Simulation summary

bare amorphous InGaZnO4, surface Zn atom (bonded to 3 O, and to Cl of the adsorbate; 1.6 Å below the adsorbate-free surface's top heavy atom) beside intact adsorbed TiCl4, coverage 0.86 per nm²
functional: PBEsol ΔSCF on r²SCAN+rVV10 geometries
remark: its lab check passed, but had no case like this; one small patch, and a learned potential made the glass
Zn 2p3/2 binding energy shift relative to the substrate peak: 0.48 eV